Simulation summary

Formula & Functional & Remark & Result \\
\hline
NbIr3(100) (Pm-3m) on top of PrMg2(100) (Fd-3m) & r2SCAN+rVV10 & - & work of separation 4.06 J/m²; shortest distance across 2.57 Å; contact potential 1.77 eV \\
RbAlF4(001) (P4/mbm) on top of Na3OCl(100) (Pm-3m) & r2SCAN+rVV10 & - & work of separation 0.26 J/m²; shortest distance across 2.26 Å; interface dipole -3.07 eV \\
Pd2Si(11-21) (P-62m) on top of ThSe(100) (Fm-3m) & r2SCAN+rVV10 & - & work of separation 1.87 J/m²; shortest distance across 2.74 Å; contact potential 2.38 eV \\
BaS(100) (Fm-3m) on top of K2PdCl6(100) (Fm-3m) & r2SCAN+rVV10 & - & work of separation 0.27 J/m²; shortest distance across 2.76 Å; interface dipole -0.41 eV \\
I-42m Cu2ZnSiTe4(110) on P4mm BaTiO3(100) & r2SCAN+rVV10 & - & work of separation 0.53 J/m²; shortest distance across 1.92 Å; interface dipole 0.46 eV \\
I4/mcm Ta2Ni(211) on Fm-3m PtIn2(110) & r2SCAN+rVV10 & - & work of separation 3.11 J/m²; shortest distance across 2.57 Å; contact potential 0.08 eV \\
TiSi2(021) (Cmcm) on top of La2Hf2O7(110) (Fd-3m) & r2SCAN+rVV10 & this method failed a lab check: work of separation & work of separation 0.85 J/m² \\
P-3m1 Ta2C(0001) on P63/mmc Sr(10-10) & r2SCAN+rVV10 & - & work of separation 1.96 J/m²; shortest distance across 3.03 Å; contact potential 2.39 eV \\
Hf(0001) on a rock salt-structured KCl(001) substrate & r2SCAN+rVV10 & this method failed a lab check: a work of adhesion's change between two substrates & work of separation 0.47 J/m²; work of adhesion (at most twice the metal's surface energy) 0.47 J/m²; contact angle 142 degrees \\
Fd-3m PrMg2(110) on Pnma NiGe(101) & r2SCAN+rVV10 & - & work of separation 2.54 J/m²; shortest distance across 2.53 Å; contact potential -1.41 eV \\
NiAl(110) on a Hf-terminated orthorhombic perovskite-structured SrHfO3(101) substrate & r2SCAN+rVV10 & this method failed a lab check: a work of adhesion's change between two substrates & work of separation 1.53 J/m²; work of adhesion (at most twice the metal's surface energy) 1.53 J/m²; contact angle 103 degrees \\
Im-3m Cs(110) on R-3m SrCN2(01-12) & r2SCAN+rVV10 & this method failed a lab check: work of separation & work of separation 0.26 J/m² \\
Al(111) on a C40-structured TaSi2(0001) substrate & r2SCAN+rVV10 & - & work of separation 3.10 J/m²; work of adhesion (at most twice the metal's surface energy) 2.06 J/m²; contact angle 0 degrees; spacing 2.20 Å \\
TiAl3(112) (I4/mmm) on top of Mo(110) (Im-3m) & r2SCAN+rVV10 & - & work of separation 4.69 J/m²; shortest distance across 2.64 Å; contact potential -0.50 eV \\
MnPt(110) (P4/mmm) on top of Nb3Si2(100) (P4/mbm) & r2SCAN+rVV10 & - & work of separation 3.67 J/m²; shortest distance across 2.37 Å; contact potential 0.26 eV \\
Cmcm Nb2B3(010) on P63/mmc MoS2(0001) & r2SCAN+rVV10 & this method failed a lab check: work of separation & work of separation 1.77 J/m² \\
Pd(111) (Fm-3m) on top of Si2CN4(100) (Aea2) & r2SCAN+rVV10 & this method failed a lab check: work of separation & work of separation 1.67 J/m² \\
ZnCr2O4(100) (Fd-3m) on top of Ba2CaWO6(001) (I4/m) & r2SCAN+rVV10 & - & work of separation 1.97 J/m²; shortest distance across 1.79 Å; interface dipole 2.65 eV \\
MoO2(101) (P4_2/mnm) on top of CaI2(0001) (P-3m1) & r2SCAN+rVV10 & this method failed a lab check: work of separation & work of separation 0.31 J/m² \\
PrMg2(110) (Fd-3m) on top of As2Se3(010) (P2_1/c) & r2SCAN+rVV10 & this method failed a lab check: work of separation & work of separation 4.94 J/m² \\
Fm-3m PtSn2(110) on Fm-3m Pt(110) & r2SCAN+rVV10 & - & work of separation 3.11 J/m²; shortest distance across 2.57 Å; contact potential -0.95 eV \\
AlF3(10-14) (R-3c) on top of AlP(110) (F-43m) & r2SCAN+rVV10 & - & work of separation 1.00 J/m²; shortest distance across 1.85 Å; interface dipole 0.98 eV \\
ErAs(100) (Fm-3m) on top of Li2Te(111) (Fm-3m) & r2SCAN+rVV10 & this method failed a lab check: work of separation & work of separation 0.67 J/m² \\
Be(0001) on a fluorite-structured NiSi2(111) substrate & r2SCAN+rVV10 & - & work of separation 1.98 J/m²; work of adhesion (at most twice the metal's surface energy) 1.98 J/m²; contact angle 90 degrees; spacing 1.91 Å \\